formula & space group & system & method & remark & result \\
\hline
monoclinic hafnia & P21/c, no. 14 & Sc substitutional on Hf complexed with a W substitutional on Hf, lowest-energy structure taken separately for each charge & r2SCAN & not checked against measurements & relaxation volume (charge -1, Fermi level at the valence band top) -1.3 Å³; relaxation volume (charge -1, Fermi level at the conduction band bottom) -2.2 Å³ \\
hydroxylated monoclinic ZrO2(-111), with 4.5 bridging OH per nm² & - & C atom (bonded to 3 H and Al; C-Al 1.98 Å) of intact adsorbed AlMe2(OiPr), coverage 0.75 per nm² & r2SCAN ΔSCF on r2SCAN+rVV10 geometries & its lab check passed, but had no case like this; a bond of the surface opens & core-level C 1s binding energy (from the vacuum level of the adsorbate-free surface, calibrated to one measured line) 287.91 eV \\
zb-AlN:B,La with B on 8.33% and La on 8.33% of cation sites & - & stress-free, Al40B4La4N48 SQS supercell, one configuration & r2SCAN+rVV10 & - & volume per cation site 21.60 Å³ \\
amorphous Al2O3 on amorphous SiO2 & - & O vacancy (charge 0; 5.2 Å into the amorphous Al2O3 from the interface; nearest its centre are Al at 1.9 Å, Al at 2.1 Å and Al at 2.1 Å) in a stack & PBEsol on HSE06 geometries & atoms' shifts narrowly missed their lab check; one small model of the interface & initial-state Al 2p binding-energy shift caused by the defect (one atom 1.9 Å from the defect's centre) -0.08 eV; initial-state Al 2p binding-energy shift caused by the defect (one atom 2.1 Å from the defect's centre, the lower in value of 2 sorts there) -0.18 eV; initial-state Al 2p binding-energy shift caused by the defect (one atom 2.1 Å from the defect's centre, the higher in value of 2 sorts there) 0.02 eV; initial-state Al 2p binding-energy shift caused by the defect (one atom 2.3 Å from the defect's centre) 0.04 eV; initial-state O 1s binding-energy shift caused by the defect (one atom 2.5 Å from the defect's centre) 0.05 eV; initial-state O 1s binding-energy shift caused by the defect (one atom 2.6 Å from the defect's centre, the lower in value of 2 sorts there) 0.00 eV \\
orthorhombic antimony triselenide & Pnma, no. 62 & Pd substitutional on Sb, Wyckoff position 4c, 5-fold coordinated by Se, mean distance 2.84 Å, elemental reservoirs & HSE06 & a hybrid suits this metal reservoir poorly; not checked against measurements & formation energy with Fermi level in mid gap 0.34 eV; most stable charge with Fermi level in mid gap -1 e; formation energy with Fermi level at valence band top (charge +1) 0.29 eV; formation energy with Fermi level at valence band top (charge 0) 0.49 eV; formation energy with Fermi level at valence band top (charge -1) 1.06 eV; formation energy with Fermi level at valence band top (charge -3) 3.32 eV \\
CH3CH2I* → CH2CH2I* + H* on Ru(0001) with 3.1 Me-amd per nm² & - & 1.59 nm² cell, Me-amd: N,N'-dimethylacetamidinate & rev-vdW-DF2 & this method missed its lab check on clean surfaces' barriers; any barrier to entering the layer is left out; only an estimate, as no saddle converged; a reactant or product has no intact minimum; further bonds break past the saddle & energy of the transition state relative to the gas-phase reactant 0.14 eV \\
interstitial O near the interface of SiO2 on 4H-SiC(11-20) & - & 0.8 Å into the amorphous SiO2 from interface 1, bonded to 2 Si at charge 0, bonded to 2 Si at charge -2 & r2SCAN & one site in one model; a metastable level in HSE06; its rebonding leaves an atom further out short of a bond; the defect moves or rebonds away from this site; its depth differs with its charge; the same calculation in HSE06 missed its lab check & transition level above valence band of 4H-SiC (0/-1) 1.53 eV \\
N* on Mo(110) with 2.7 pre-adsorbed CH2CHCH2* per nm² & - & supercell area of 1.12 nm² & rev-vdW-DF2 & this method missed its lab check on clean surfaces & formation energy (against NH3(g) and H2(g)) -0.97 eV; change in adsorption energy from the clean surface (positive if weaker) -0.03 eV \\
zircon-type hafnium silicate & - & N substitutional on O complexed with antisite Si on the Hf sublattice, charge -2, spin 1/2, about C1 symmetry, nucleus: N with 2 Si at 1.65 to 1.68 Å and 1 Hf at 2.15 Å, part of the defect, 1.68 Å from the atom with the most spin & PBEsol on HSE06 geometries & - & isotropic ¹⁴N hyperfine coupling a 22.3 MHz; axial ¹⁴N hyperfine coupling b (A∥ = a + 2b) 3.47 MHz; net spin on the atom (in its Voronoi cell) 0.066 electrons \\
HCOOH* → COOH* + H* on Rh(211) precovered with 9.4 CO/nm² & - & supercell area of 1.07 nm² & rev-vdW-DF2 & this method missed its lab check on clean surfaces' barriers; the barrier may be too high, as the path starts above the reactants' lowest state; any barrier to entering the layer is left out & energy of the transition state relative to the gas-phase reactant 0.22 eV \\
tetragonal germania & - & O vacancy defect, net magnetization 0 μB (q = +2), 1 μB (q = +1) & HISS & one charge is never the lowest (negative U); from an extrapolated curve; such barriers missed their lab check, and real ones can be far lower & classical capture barrier from the configuration-coordinate curves (electron capture at charge +2) 0.00 eV; Marcus capture barrier (electron capture at charge +2) 0.00 eV; Marcus capture barrier (hole capture at charge +1) 0.78 eV \\
bimolecular gas-phase exchange IrCl(CO)3 + SiH(CH3)3 → IrH(CO)3 + SiCl(CH3)3 & - & - & ωB97X-D3(BJ) & - & transition-state entropy at 298 K and 1 bar (relative to the separated reactants, singlet path, step 2 of 2) -186.2 J/(mol K); zero-point contribution to the transition-state enthalpy (relative to the separated reactants, singlet path, step 2 of 2) 4.5 kJ/mol \\
W segregant at the Ta-terminated Rh(111)/WC-type TaN(0001) coincidence interface & - & substitutional solute on the Rh sublattice at 3.3 Å from the interfacial plane, 1.00 nm² per solute, 16:13 supercell matching, rotation 13.9°, in-plane strain in TaN of 1.5% and 1.5% & r2SCAN & not checked against measurements; an idealized interface, with no sites tried inside the TaN & segregation energy from a substitutional site in bulk Rh (negative if bound) 0.28 eV \\
amorphous In2O3 & - & O atom (bonded to 4 In at 2.10 to 2.33 Å) (the lower in coupling of 2 such), defect-free, quenched sample 5 & r2SCAN with semicore states & such values missed their lab check; a learned potential made the glass & quadrupole coupling C_Q of ¹⁷O -3.37 MHz \\
Co grown on Co(0001) by thermal ALD from CoCp(CO)2 and H2O2 & - & doses: 10 Pa for 2 s then 100 Pa for 10 s, with 5 s purges & a mean-field microkinetic model on RPBE//rev-vdW-DF2 (worse than guessing on published processes) & this model missed its lab check; the model has no sink for the precursor's carbon, so any that stays limits growth; self-limited growth, with solid C favoured & net Co growth per cycle (300 °C) 0.46 atoms/nm² \\
p(2×2) asymmetric-dimer phase of clean Si0.5Ge0.5(100) & - & Si atom (bonded to H and 3 C) of intact adsorbed SiHMe3, surface concentration Γ = 0.82 nm⁻² & r2SCAN ΔSCF on r2SCAN+rVV10 geometries & its lab check passed, but had no case like this; one random arrangement of the alloy; less sure, as electrons probably drifted into a level that the hole pulls down & core-level Si 2p3/2 binding energy (from the vacuum level of the adsorbate-free surface, calibrated to one measured line) 105.83 eV; core-level Si 2p3/2 binding-energy shift (relative to the substrate's own line) 1.62 eV; final-state (screening) part of the Si 2p3/2 shift (relative to the substrate's own line) 1.11 eV \\